Ge4H, free-standing 2D crystal
functional: DFT (PBE)
a-axis length: 4.075 Å
thickness d from the bottommost to the topmost atom: 13.81 Å

InSbTe3 [R3m], neutral interstitial Sb (Sb_i), 35-atom cell, from the pure elements
functional: r2SCAN+D3(BJ)
remark: doubtful: it includes the strain energy of another functional's geometry
E_f: 2.2 eV

InAl2P3(100) surface [Imm2], 8.0 Å film
functional: HSE06@PBE
E_vac − E_CBM: 3.8 eV

silicon monophosphide, free-standing 2D crystal
functional: DFT (r2SCAN)
VBM depth below vacuum: 6.0 eV

A15 Nb3Pt, substitutional Au on the Pt site (Au_Pt), 1 in 8
functional: DFT (PBE)
density of states within about 0.4 eV of the Fermi energy: 1.054 states/eV per atom

ordered Mo0.5W0.5S2, neutral vacant S site (Va_S) (next to 1 Mo and 2 W) in a sheet, 36-atom cell
functional: DFT (PBE)
E_vac − E_CBM: 4.5 eV

2H-Si0.5Ge0.5(10-10) surface, 16.9 Å film, hydrogen-capped
functional: DFT (r2SCAN)
E_vac − E_CBM: 3.5 eV

In3SbAs2 [Cmc21]
functional: HSEsol
remark: doubtful: it includes the strain energy of another functional's geometry
ΔE_mix vs. P63mc InSb and P63mc InAs: 8.498 meV atom⁻¹

Ti2Fe4InAs [R-3m], substitutional Pb on the In site (Pb_In), 1 in 4
functional: DFT (PBE)
a-axis length: 4.192 Å
cell parameter along the c axis: 20.54 Å
mean distance between the dopant and its 14 nearest neighbours: 2.798 Å
relative change in volume per atom: 0.731 %

B2 nickel monoaluminide(110) surface, 4.0 Å film
functional: DFT (PBEsol)
surface energy σ: 1.9 J m-2

PbGeBr2I2 [P2/m]
functional: GLLB-SC
remark: doubtful
harmonic average of the effective mass of holes over crystal directions: 0.580 m₀

ordered CoSi0.75Ge0.25 [R3]
functional: r2SCAN0
calculated electronic band gap: 0.0 eV

Pb2SeTe [P-1], (001) surface, 14.5 Å film
functional: DFT (r2SCAN)
nearest-neighbor distance averaged over all atoms: 2.994 Å
separation of the film's two opposite outermost atomic planes: 13.74 Å
smallest interatomic separation: 2.868 Å

Ag3Cu3Sn2 [Pmm2]
functional: MACE-MPA-0 (machine-learned potential)
bulk elastic modulus: 79 GPa

VNbN2 [P3m1]
functional: DFT (PBE)
atomic volume: 12 Å³ per atom

CsKSnCl6 [F-43m]
functional: DFT (PBEsol)
bulk elastic modulus: 12 GPa

Rb4WSeO6 [P3]
functional: PET-OMat-S+D3(BJ) (machine-learned potential)
second-order elastic constant C44: 2.90 GPa
maximum zone-centre phonon frequency ω_max of the modelled cell: 872.4 cm⁻¹
Poisson's ratio from the Hill-averaged bulk and shear moduli: 0.386
longitudinal wave velocity of the polycrystalline aggregate: 2.719 km s⁻¹
shear sound speed (polycrystalline): 1.172 km s⁻¹
Debye characteristic temperature from elastic data: 137.8 K

rubidium fluoride, (001) thin film, about 11 Å thick, with Ag for the outermost Rb
functional: PBE+D3
VBM depth below vacuum: 6.2 eV

ordered YSc0.5In0.5N2(100) surface [I4/mmm], 7.2 Å film
functional: DFT (PBE)
VBM depth below vacuum: 3.4 eV

MgGeP2 [I-42d], Li substituting for Mg, 1 in 8
functional: SCAN
calculated widest band gap in the vicinity of the Fermi level: 1.615 eV
calculated energy of the lowest unoccupied state relative to the highest occupied state: 0.000 eV
experimental value: undoped MgGeP2 (sphalerite, F-43m): band gap = 2.0 eV

Sr4Sn2BiSbP4 [Fmm2], substitutional Ca on the Sr site (Ca_Sr) (next to 5 P and 1 Sn), 1 in 8
functional: DFT (PBE)
density of states within about 0.4 eV of the Fermi energy: 0.305 states/eV per atom

Cd2SSe [R3m], (11-20) surface, 6.4 Å film
functional: hybrid DFT (HSE06)
E_vac − E_CBM: 3.8 eV

KIn2Ga2 [I4/mmm], substitutional Al on the Ga site (Al_Ga), 25% Al
functional: DFT (PBEsol)
density of states within about 0.4 eV of the Fermi energy: 0.314 states/eV per atom

CsCuO2 [Cmcm], substitutional Zn on the Cu site (Zn_Cu), 12.5% Zn
functional: DFT (PBEsol)
a-axis length: 5.236 Å
b-axis length: 12.04 Å
cell parameter along the c axis: 5.486 Å
mean distance between the dopant and its 4 nearest neighbours: 1.903 Å
relative change in volume per atom: 0.669 %